First-principles data

crystal & space group & functional & remark & energy of formation [eV per atom] \\
\hline
C4 Nb1 V5 & #83 & DFT-HSE06 & - & -0.4 \\
Al3 Fe1 Ni4 & #65 & DFT-PBEsol & not the ground state & -0.5 \\
N2 Zr3 & #167 & DFT-PBEsol & - & -1.6 \\
Cd2 Co6 Si3 Zn1 & #65 & DFT-PBEsol & doubtful: it relaxed to a cell whose proportions differ from the given one's by over 8% & -0.3 \\
Cu2 F8 Ti1 & #164 & DFT-HSE06 & doubtful: it includes the strain energy of another functional's geometry & -2.5 \\
Na2GeS3 & P21/c & DFT-PBEsol & - & -0.9 \\
C1 N4 Nb8 & #123 & DFT-HSE06 & - & -0.9 \\
Fe1 Ru1 Sn1 Zr1 & #216 & vdW-DF-cx & doubtful: it includes the strain energy of another functional's geometry & -0.5 \\
HfCo6Ga5 & Cmmm & DFT-PBEsol & - & -0.4 \\
Al1 In1 S3 & #12 & MACE-MPA-0+D3(BJ) (machine-learned potential) & - & -0.8 \\
Ca4Nb4Sn3Ge & Amm2 & vdW-DF2 & doubtful: it includes the strain energy of another functional's geometry & -0.3 \\
K3H2F & Immm & SevenNet-l3i5 (machine-learned potential) & - & -1.1 \\